MgSnTe₂ in R3̄m, No. 166, holes by HSE06 + spin-orbit coupling => Seebeck coefficient at 600 K (doping 1e+18 per cm³) -96 μV/K, Seebeck coefficient at 600 K (doping 1e+19 per cm³) -57 μV/K, Seebeck coefficient at 600 K (doping 1e+20 per cm³) 76 μV/K
3R-MoS2 in R3m, holes by HSE06 + spin-orbit coupling => Seebeck coefficient at 600 K (doping 1e+18 per cm³) 537 μV/K, Seebeck coefficient at 600 K (doping 1e+19 per cm³) 340 μV/K, Seebeck coefficient at 600 K (doping 1e+20 per cm³) 157 μV/K, Seebeck coefficient at 600 K (doping 1e+21 per cm³) 50 μV/K
AgGe₂As₃ in Cc, No. 9, holes by r2SCAN + spin-orbit coupling (remark: The undoped crystal's own electrons and holes change the coefficient by 10 μV/K or more up to 10²⁰ per cm³ at 300 K, up to 10²⁰ at 600 K and up to 10²¹ at 900 K, and the second set's often at heavier doping and lower temperature too. Those values, of which some even have their sign reversed, hang on the overlap, and on giving electrons and holes the same relaxation time. r2SCAN can close a real gap. HSE06 gives these bands no gap) => Seebeck coefficient at 600 K (doping 1e+18 per cm³) 9 μV/K, Seebeck coefficient at 600 K (doping 1e+19 per cm³) 10 μV/K, Seebeck coefficient at 600 K (doping 1e+20 per cm³) 25 μV/K, Seebeck coefficient at 600 K (doping 1e+21 per cm³) 39 μV/K
AgCd₂AlS₄ in I4̄2m, No. 121, electrons by r2SCAN + spin-orbit coupling => Seebeck coefficient at 600 K (doping 1e+18 per cm³) -384 μV/K, Seebeck coefficient at 600 K (doping 1e+19 per cm³) -196 μV/K, Seebeck coefficient at 600 K (doping 1e+20 per cm³) -64 μV/K